Simulation summary

Si(111), with one F on each top Si atom, etch step (*Si)3Si• + HCl(g) → (*Si)3SiCl + H(g) (the dangling bond taking Cl from HCl), 1.15 nm² cell
functional: transition-state theory on RPBE//r2SCAN+rVV10
remark: r2SCAN+rVV10 missed its lab check on barriers; semilocal DFT tends to lower or remove radicals' barriers
log10 of the rate per vacant site in s⁻¹ for barrier crossing from the gas phase, 1 Torr and 25 °C: -10.1
log10 of the rate per vacant site in s⁻¹ for barrier crossing from the gas phase, 1 Torr and 250 °C: -4.0
log10 of the rate per vacant site in s⁻¹ for barrier crossing from the gas phase, 1 Torr and 600 °C: -0.6